DFT results

Formula; Space group; Case; Functional; Remark; Result; lab value
K4CdAs2; R-3m; -; hybrid DFT (HSE06); -; calculated electronic band gap 1.20 eV; -
c-trizirconium tetranitride; I-43d; H_{i} defect; DFT (r2SCAN); in a cell of 28 atoms, may include the filling of a band; binding energy of a single interstitial H atom -1.69 eV; -
ScNiB4; Pbam; (211) surface, no spin; DFT (r2SCAN); -; γ_surf 2.00 J m-2; -
barium fluorogermanate; R-3m; -; r²SCAN+U; -; calculated smallest direct band-gap energy Eg,dir 7.07 eV; -
KTlGeTe5; I4/mcm; -; hybrid DFT (HSE06); -; calculated electronic band gap 0.17 eV; -
tolovkite (IrSbS); P213; (100) surface; r²SCAN+rVV10; -; γ_surf 1.52 J m-2; -
chalcopyrite CuAlSe2; I-42d; Zr on Al's site; the study of a defect in HSE06 (with r²SCAN's lattice and size correction); -; "min(ET − EV, EC − ET) for the deepest defect level in HSE06 0.95 eV; Zr donor level below the conduction band minimum (HSE06) 0.95 eV"; -
Ca4Ti4O11; P1; -; r²SCAN+U; -; first-step weight loss due to O2 release 3.0 %; -
Ca4S3; R-3m; -; vdW-DF3-opt2; -; "crystal density 2.41 g/cm³; formation energy ΔEcp relative to the most competing phases 42 meV atom⁻¹; electronic density of states at the Fermi level N(EF) 0.25 per eV per atom"; -
Pt7Ge; Fm-3m; (111) slab; RPBE; -; C adsorption energy (RPBE) 2.14 eV; -
CeSnOS2; P4/nmm; (001) surface; DFT (r2SCAN); -; work function 4.96 eV; -
Tb10In3Sb3; P-62m; (10-10) slab; r²SCAN+rVV10; -; γ_surf 1.26 J m-2; -
Ag7TaS6; Pc; -; DFT (r2SCAN); -; magnetization M 0.00 μB per atom; -
CrNbSe5; P2_1/m; -; r²SCAN+rVV10; -; ΔEf -0.77 eV atom⁻¹; -
Sc5AsS4; Immm; -; r²SCAN+rVV10; -; "Wulff shape elongation 1.01; flatness of the equilibrium crystal shape 1; Wulff-shape surface energy Σγ_hkl A_hkl/ΣA_hkl 0.828 J m-2; formation energy of a 5-nanometer particle -1.911 eV atom⁻¹; ECS sphericity 0.81"; -
Ta4AlC3 MAX phase; -; (10-10) slab; BEEF-vdW, on RPBE's structures; -; BEEF-vdW oxygen adsorption energy E_ads -2.17 eV; -
Ag3AuCd; Cm; (001) slab; DFT (r2SCAN); -; γ_surf 1.01 J m-2; -
Ba3In2O5F2; I4/mmm; -; DFT (r2SCAN); -; volume per atom 16.7 Å^3/atom; -
KTmO2; R-3m; -; DFT (r2SCAN); -; ΔEf -3.10 eV atom⁻¹; -
potarite (PdHg); P4/mmm; -; DFT-LDA; -; ΔEf -0.27 eV atom⁻¹; formation enthalpy -11.3 kcal/mol
ordered Ga0.5Al0.5Sb; P-4m2; -; DFT (r2SCAN); -; "crystal density 4.84 g/cm³; crystal binding energy relative to isolated atoms 3.13 eV atom⁻¹"; -
ZrTa2Al4; I4/mmm; -; RPA on RPBE's orbitals, for r²SCAN's lowest face; -; surface formation energy calculated within the random-phase approximation (RPA) 2.13 J m-2; -
FeCo3; Pm-3m; isolated Sn solute atom; DFT (r2SCAN); -; "solution energy of Sn relative to its pure element 0.83 eV; solution energy of Sn at the solubility limit 0.83 eV; ΔV per Sn atom 7.9 Å^3"; -
strontium selenate; I4_1/a; -; DFT (r2SCAN); -; magnetization M 0.00 μB per atom; -
K2AgVS4; Fddd; -; an optimally tuned hybrid (PBE-based); -; "tuned fraction of short-range exact exchange 30.8 %; spread Ω of the Wannier function used in the optimal tuning 7.91 Å²"; -
Be8Sn7SiAs12P4; P1; (021) surface; DFT (r2SCAN); may be polar; γ_surf 0.96 J m-2; -
RbGaGeAs4; Pnma; -; hybrid DFT (HSE06); -; calculated smallest direct band-gap energy Eg,dir 1.19 eV; -
BaCaSn; Pnma; -; derived from HSE06, and from the study of doping limits (r²SCAN+rVV10, against HSE06's band edges); -; energy span from the hole-doping limit to the electron-doping limit 1.99 eV; -
Fe5Si2B; I4/mcm; -; DFT (r2SCAN); -; ΔEf -0.22 eV atom⁻¹; -
HfTiC; C2/m; (101) surface; DFT (r2SCAN); -; γ_surf 1.97 J m-2; -
V7Sn; I4/mmm; -; DFT (r2SCAN); -; ΔEf -0.06 eV atom⁻¹; -
ordered In0.25Al0.75Sb; P-43m; -; hybrid DFT (HSE06); -; calculated smallest direct band-gap energy Eg,dir 1.51 eV; -